{"compound": "Zn2Ge2P3Sb", "space_group": "C2, No. 5", "method": "r2SCAN meta-GGA", "remark": "doubtful", "static dielectric constant": 14}
{"compound": "L12 Fe3Pt", "space_group": "Pm-3m, No. 221", "experiment": "saturation moment per atom 2.24 μB (Cu3Au type, 0 K, ordered state)", "method": "LDA (VWN)", "net magnetic moment μ [μ_B/atom]": 2.1}